- clean (0001) surface of ruthenium, (1,3-cyclohexadiene)(p-cymene)ruthenium adsorbed on a full inhibitor layer of (dimethylamino)trimethylsilane (bound by SiMe3(NMe2) → SiC5H14N* + ½ H2; 1.9 per nm²), supercell area 1.57 nm², p_gas = 10 Pa: transition-state theory on r²SCAN+rVV10 (remark: not checked against measurements; with estimated vibrations) log10 of the equilibrium fractional coverage by the intact molecule, ignoring reactions (250 °C) -10.3
- amorphous HfO₂ with 6.7 OH per 100 Å² of surface, reaction PhCOOH → C7H5O2* + H* (by O-H scission; PhCOOH = benzoic acid), supercell area 1.19 nm², p_gas = 10 Pa: transition-state theory on optB88-vdW//r²SCAN+rVV10 (remark: r2SCAN+rVV10 missed its lab check on sticking probabilities; no saddle was found; one patch of a glass that a learned potential made; other bonds change too; the product can fall back, so it assumes a further step that takes 1 s) log10 of the net rate per site in s⁻¹, ignoring competing reactions (150 °C) -2.2, log10 of the net rate per site in s⁻¹, ignoring competing reactions (250 °C) -1.8, log10 of the net rate per site in s⁻¹, ignoring competing reactions (350 °C) -2.3, log10 of the net rate per site in s⁻¹, ignoring competing reactions (450 °C) -3.9
- antipolar orthorhombic (Pbca) HfO2 with Y on 6.25% of the cation sites and compensating vacancies on 1.56% of the O sites, with the dopants filling adjacent cation planes in turn, normal to the polar phase's b axis, σ = 0, Hf₃₀Y₂O₆₃ supercell: LDA (remark: not checked against measurements) energy relative to the polar Pca21 phase -15.6 meV per formula unit
- clean (111) surface of copper, (cyclopentadienyl)tris(dimethylamido)hafnium adsorbed on a full inhibitor layer of pyridine (bound by pyridine → C5H4N* + ½ H2; 4.7 per nm²), supercell area 1.48 nm², p_gas = 10 Pa: transition-state theory on rev-vdW-DF2//r²SCAN+rVV10 (remark: not checked against measurements; with estimated vibrations) log10 of the equilibrium fractional coverage by the intact molecule, ignoring reactions (250 °C) -10.8
- amorphous oxide with a metal composition of In:Ga:Zn = 10:1:1, O atom (bonded to 3 In and 1 Ga; 2.75 Å from the defect) at an O vacancy holding two H (charge +2; as one H on metal and a hydroxyl; the missing O was bonded to 2 In, 1 Ga and 1 Zn; nearest metals In at 2.1 Å, Zn at 2.2 Å, In at 2.2 Å, Ga at 2.4 Å and Ga at 3.7 Å): r2SCAN (remark: not checked against measurements; a learned potential made the glass; without the cell's charged background, about 0.2 eV higher per unit of positive charge; with the core hole its sign may differ) initial-state O 1s binding-energy shift (relative to its element's mean in the defect-free film) 0.29 eV, initial-state O 1s binding-energy shift (relative to the same atom without the defect) 0.23 eV
- amorphous oxide with a metal composition of In:Ga:Zn = 3:1:2, O atom (bonded to 3 In and 1 Zn; 2.48 Å from the defect) at an O vacancy holding two H (charge 0; as two H on metals; the missing O was bonded to 2 In and 1 Ga; nearest metals Ga at 1.8 Å, In at 2.1 Å, In at 2.4 Å, Ga at 3.4 Å and Zn at 3.5 Å): HSE06 on r²SCAN geometries (remark: such values missed their lab check; a learned potential made the glass) quadrupole coupling C_Q of ¹⁷O 4.18 MHz
- amorphous InGaZnO4, O atom (bonded to 1 In and 2 Ga; 3.70 Å from the defect) at an O vacancy holding one H (charge +1; as H on metal; the missing O was bonded to 1 In, 2 Ga and 1 Zn; nearest metals Ga at 1.9 Å, Zn at 2.1 Å, In at 2.3 Å, Ga at 2.5 Å and Ga at 2.9 Å): r2SCAN (remark: not checked against measurements; a learned potential made the glass; without the cell's charged background, about 0.2 eV higher per unit of positive charge; with the core hole its sign may differ) initial-state O 1s binding-energy shift (relative to its element's mean in the defect-free film) 0.55 eV, initial-state O 1s binding-energy shift (relative to the same atom without the defect) 0.03 eV
- clean (110) surface of molybdenum, reaction MoOCl4 → MoOCl4* (between the inhibitors) at a full inhibitor layer of butanal (bound by butanal → C4H7O* + ½ H2; 5.9 per nm²), less one molecule per cell,, supercell area 1.54 nm², p_gas = 10 Pa: transition-state theory on optB88-vdW//r²SCAN+rVV10 (remark: not checked against measurements; from a constrained structure, not a true saddle; other bonds change too; the top may be a constrained point on the way into the layer; with estimated vibrations) log10 of the reverse rate constant in s⁻¹ (400 °C) 7.1
- decomposition of chemisorbed or physisorbed AlH(CH₃)₂ to surface-bound Al(CH₃)₂ and H on Al/Co-terminated CoAl(110): harmonic transition-state theory on r²SCAN+rVV10//rev-vdW-DF2 (remark: the same calculation in rev-vdW-DF2 missed its lab check on barriers; it probably has a faster way to split; the slab's lower magnetic state isn't used) log10 of the forward rate constant in s⁻¹ (200 °C) 13.0, log10 of the forward rate constant in s⁻¹ (300 °C) 13.1, log10 of the forward rate constant in s⁻¹ (400 °C) 13.1, log10 of the backward rate constant in s⁻¹ (300 °C, per site at unit coverages) 12.7, log10 of the reaction probability per collision from the gas (300 °C) 0.0
- near-interface H_i at the Al₀.₂₅Ga₀.₇₅N(0001)/Al₂O₃ interface, 5.0 Å into the Al0.25Ga0.75N from interface 2, the N face, (000-1), of Al0.25Ga0.75N against Al2O3, bonded to 1 Ga + 1 N at charge +1, bonded to 1 Al + 2 Ga at charge -1: HSE06 (remark: one site in one model; one charge is only metastable; this method missed its lab check; includes rebonding) vertical level above valence band of Al0.25Ga0.75N (charge 0 to +1) 0.07 eV, relaxation energy after the vertical transition (charge 0 to +1) 3.67 eV, mass-weighted displacement ΔQ between the charge states (+1/0) 7.3 amu^½ Å
- surface reaction MoF₅(ads) + SiCl₃(ads) → MoF₄(ads) + SiCl₃F(ads) on Si-terminated tetragonal MoSi₂(112): rev-vdW-DF2 (remark: a lower path, on which other bonds change too, may exist; further bonds break past the saddle) Mo-F distance in the transition state (breaking bond) 2.87 Å, F-Si distance in the transition state (forming bond) 2.40 Å, magnitude of the transition state's imaginary frequency (rigid slab) 64 cm-1, net Bader charge on the adsorbate in the transition state -2.17 e, zero-point correction to the forward barrier -0.02 eV
- the reaction HCOOH* → CHOH* + O* on Rh(111) precovered with 3.0 CH2CHCH2 per nm², 1.01 nm² cell: RPBE//rev-vdW-DF2 (remark: not checked against measurements) reaction energy (each species adsorbed separately) 0.46 eV
- gaseous TiCl3(NHMe), name: trichloro(methylamido)titanium: binary-encounter-Bethe (BEB) theory on Hartree-Fock orbitals with an ωB97M-V threshold (remark: not checked against measurements; Hartree-Fock's electronic state may differ from DFT's) peak total electron-impact ionization cross section 16.7 Å², electron energy at the peak of the ionization cross section 75 eV
- the Si adatom on Si-terminated fluorite NiSi2(311), ideal cut, lowest-energy termination: PBEsol + transition-state theory with r²SCAN vibrations (remark: the same calculation in r2SCAN missed its lab check on pure metals' adatoms; a lower path may exist; this ideal face wouldn't be stable in equilibrium) log10 of the defect's own diffusion coefficient in cm²/s at 300 °C (along [0-11]) -9.7
- ScPt2Si [Cmcm], axes a < c < b: r²SCAN + Boltzmann transport with electron-phonon scattering (remark: this method missed its lab check) phonon-limited resistivity at 295 K (along a) 19.3 μΩ cm, phonon-limited resistivity at 295 K (along b) 32.6 μΩ cm, phonon-limited resistivity at 295 K (along c) 52.2 μΩ cm, phonon-limited resistivity at 295 K (from the conductivity's mean over directions) 29.5 μΩ cm, electron mean free path at 295 K, as ρλ over the phonon-limited resistivity 7.91 nm
- gas-phase ion-pair production with cation rearrangement (e⁻ + Sn(SiH₃)₃ → Sn(SiH₃)₂⁺ + SiH₃⁻ + e⁻): CCSD(T)//ωB97X-D3(BJ) (remark: not checked against measurements) thermochemical threshold energy at 0 K 8.02 eV
- zinc-blende InP [F-43m], N on P's site, neutral, 1e20 defects/cm³, 300 K, relaxation-time approximation: PBEsol (partly with r²SCAN force constants) + T-matrix and Boltzmann transport (remark: the same calculation in r2SCAN missed its lab check) phonon frequency (below which 50% of the heat is carried) 1.3 THz, phonon mean free path (below which 50% of the heat is carried) 560 nm
- RuCp2 adsorbed on Si(110), with one H on each top Si atom, coverage 0.80 per nm², intact: r²SCAN+rVV10 net Bader charge on the adsorbate -0.01 e, vacuum level shift on adsorption -0.10 eV
- the gas-phase dissociative electron attachment e⁻ + AsH(SiH3) → AsH + SiH3⁻: ωB97M-V//ωB97X-D3(BJ) (remark: not checked against measurements) thermochemical threshold energy at 0 K 1.17 eV
- gas-phase reaction SiCl4(C2H4) → SiCl4 + C2H4: r²SCAN-D4//PBE0-D3(BJ) (remark: not checked against measurements; a ligand is only loosely held) bond dissociation enthalpy at 298 K 3.8 kJ/mol
- gas-phase ion-pair formation e⁻ + TiCpBr → TiCp⁺ + Br⁻ + e⁻: ωB97M-V//ωB97X-D3(BJ) (remark: not checked against measurements) thermochemical threshold energy at 0 K 7.03 eV
- hydroxylated α-cristobalite SiO₂(101) (single silanols, 4.9 OH/nm²), surface O atom (bonded to Si, and to Si of the adsorbate; 0.4 Å below the adsorbate-free surface's top heavy atom) beside the adsorbed product of the step O-Si(nPr)Cl2* + H2O → O-Si(nPr)Cl(OH)* + HCl (earlier: Si(nPr)Cl3 binds at O-H and loses Cl as HCl), θ = 0.61 nm⁻²: r²SCAN on r²SCAN+rVV10 geometries (remark: the product may have lower forms) Bader charge of O (ground state) -1.64 e, Bader charge of O (with the core hole, counting its charge) -0.92 e
- Cu₂O(100) with a bridging OH density of 5.6 nm⁻², as a model of the native oxide on Cu, reaction [C2H5O]* + MoCl5 → Cl* + [C2H5O]MoCl4 at a full inhibitor layer of ethanol (bound by EtOH + OH* → C2H5O* + H2O; 5.6 per nm²), supercell area 1.43 nm², p_gas = 10 Pa: transition-state theory on optB88-vdW//r²SCAN+rVV10 (remark: not checked against measurements; from a constrained structure, not a true saddle; other bonds change too; with estimated vibrations) log10 of the reverse rate constant in s⁻¹ (400 °C) 4.1
- reaction SiOC(CH3)(CHC(CH3)(O))* → acac* + Si* on Si-terminated CoSi2(111), acac: acetylacetonate: harmonic transition-state theory on RPBE//rev-vdW-DF2 log10 of the forward rate constant in s⁻¹ (200 °C) 3.6, log10 of the forward rate constant in s⁻¹ (300 °C) 5.3, log10 of the forward rate constant in s⁻¹ (400 °C) 6.6, log10 of the backward rate constant in s⁻¹ (300 °C, per site at unit coverages) 7.8